{"formula": "monoclinic SnSrGeO₅", "sg": "C2/c", "case": "neutral tin vacancy, pure-element reservoirs, 32-atom supercell", "xc": "GGA-PBEsol", "defect formation energy [eV]": 11.74}
{"formula": "tetragonal intermetallic Zr₂VPt", "sg": "P4/mmm", "case": "neutral vanadium vacancy, pure-element reservoirs, 32-atom supercell", "xc": "SevenNet-l3i5 (machine-learned potential)", "defect formation energy [eV]": 1.33}
{"formula": "cubic silver thallium vanadium fluoride AgTlVF₆", "sg": "F-43m", "case": "neutral vanadium vacancy, pure-element reservoirs, 36-atom supercell", "xc": "r²SCAN", "defect formation energy [eV]": 9.04}
{"formula": "orthorhombic cadmium zinc oxide CdZn₆O₇", "sg": "Imm2", "case": "neutral oxygen vacancy (site 3 of 4), pure-element reservoirs, 28-atom supercell", "xc": "HSE", "defect formation energy [eV]": 3.43}
{"formula": "trigonal hafnium silicide Hf₅Si₄", "sg": "P-31m", "case": "neutral silicon vacancy (8-fold site), 54-atom supercell, Si-rich conditions", "xc": "r²SCAN", "defect formation energy [eV]": 0.75}
{"formula": "tetragonal Zn₃Cd₃S₄Se₂", "sg": "P-4m2", "case": "neutral zinc vacancy (next to 4 S), pure-element reservoirs, 24-atom supercell", "xc": "HSE", "remark": "doubtful: it includes the strain energy of another functional's geometry", "defect formation energy [eV]": 5.09}
{"formula": "trigonal Al₂BP₂As", "sg": "P3m1", "case": "neutral arsenic vacancy, pure-element reservoirs, 54-atom supercell", "xc": "DFT-LDA", "remark": "doubtful: it includes the strain energy of another functional's geometry", "defect formation energy [eV]": 3.95}
{"formula": "monoclinic indium gallium aluminum phosphide In₂GaAlP₄", "sg": "Pm", "case": "neutral native phosphorus interstitial, pure-element reservoirs, 32-atom supercell", "xc": "r²SCAN", "defect formation energy [eV]": 3.45}
{"formula": "triclinic Sc₅TeSe₅", "sg": "P-1", "case": "neutral selenium vacancy (site 1 of 3), pure-element reservoirs, 33-atom supercell", "xc": "SevenNet-0 (machine-learned potential)", "defect formation energy [eV]": 3.59}
{"formula": "orthorhombic titanium niobium tungsten nitride TiNbW₂N₄", "sg": "Pmm2", "case": "neutral tungsten vacancy (site 1 of 2), pure-element reservoirs, 32-atom supercell", "xc": "MS-PBEl", "remark": "doubtful: it includes the strain energy of another functional's geometry", "defect formation energy [eV]": -0.40}
{"formula": "cubic barium lead tin oxide Ba₄PbSn₃O₁₂", "sg": "Im-3m", "case": "neutral lithium at an interstitial site, pure-element reservoirs, 40-atom supercell", "xc": "PET-MAD-S 1.6 (machine-learned potential)", "defect formation energy [eV]": -0.95}
{"formula": "tetragonal intermetallic YScCu", "sg": "I4mm", "case": "neutral yttrium on the copper site, pure-element reservoirs, 27-atom supercell", "xc": "N12", "remark": "doubtful: it includes the strain energy of another functional's geometry", "defect formation energy [eV]": 1.60}
{"formula": "tetragonal calcium nickel antimonide CaNiSb₂", "sg": "P4/nmm", "case": "neutral calcium vacancy, pure-element reservoirs, 32-atom supercell", "xc": "HSE", "remark": "doubtful: it includes the strain energy of another functional's geometry", "defect formation energy [eV]": 3.37}
{"formula": "monoclinic Mo₃NbS₂Se₆", "sg": "Cm", "case": "neutral sulfur on the selenium site (site 2 of 6), pure-element reservoirs, 24-atom supercell", "xc": "r²SCAN+rVV10", "remark": "doubtful: it includes the strain energy of another functional's geometry", "defect formation energy [eV]": -0.48}
{"formula": "hexagonal intermetallic MgFe₂", "sg": "P6₃/mmc", "case": "neutral magnesium vacancy, 36-atom supercell, Mg-rich conditions", "xc": "r²SCAN", "defect formation energy [eV]": 2.62}
{"formula": "tetragonal intermetallic Pt₅Pd", "sg": "P4/mmm", "case": "neutral boron at an interstitial site, 24-atom supercell, Pt-rich conditions", "xc": "GGA-PBEsol", "defect formation energy [eV]": -0.39}
{"formula": "monoclinic lanthanum yttrium lutetium oxide LaY₂Lu₃O₉", "sg": "Cm", "case": "neutral lutetium vacancy (site 2 of 3), pure-element reservoirs, 30-atom supercell", "xc": "HSE", "defect formation energy [eV]": 13.40}
{"formula": "cubic intermetallic ScTiMn₄", "sg": "F-43m", "case": "neutral scandium on the titanium site, pure-element reservoirs, 24-atom supercell", "xc": "AM05", "remark": "doubtful: it includes the strain energy of another functional's geometry", "defect formation energy [eV]": 0.23}
{"formula": "Li3ClI2", "sg": "Imm2", "case": "neutral Ar interstitial, 30-atom cell, from the pure elements", "xc": "AM05", "remark": "doubtful: it includes the strain energy of another functional's geometry", "defect formation energy [eV]": 1.05}
{"formula": "La2Ni3P4", "sg": "P-4m2", "case": "neutral P vacancy (3-fold site), 36-atom cell, from the pure elements", "xc": "GGA-PBEsol", "defect formation energy [eV]": 2.28}
{"formula": "tetragonal lanthanum silver telluride La₅AgTe₈", "sg": "I-4", "case": "neutral tellurium vacancy (site 1 of 2), pure-element reservoirs, 28-atom supercell", "xc": "r²SCAN+SOC", "remark": "doubtful: it includes the strain energy of another functional's geometry", "defect formation energy [eV]": 2.69}
{"formula": "rhombohedral intermetallic Ir₂CoAl₄", "sg": "R-3m", "case": "neutral iridium on the aluminum site (13-fold site), pure-element reservoirs, 28-atom supercell", "xc": "PET-OMat-S (machine-learned potential)", "defect formation energy [eV]": 2.08}
{"formula": "orthorhombic barium strontium titanium oxide Ba₂SrTi₃O₉", "sg": "Cmm2", "case": "neutral barium vacancy, pure-element reservoirs, 30-atom supercell", "xc": "DFT-LDA", "remark": "doubtful: it includes the strain energy of another functional's geometry", "defect formation energy [eV]": 9.61}
{"formula": "tetragonal intermetallic Au₂Zn₂In", "sg": "P4/mbm", "case": "neutral indium vacancy, pure-element reservoirs, 30-atom supercell", "xc": "r²SCAN+D3(BJ)", "remark": "doubtful: it includes the strain energy of another functional's geometry", "defect formation energy [eV]": 0.45}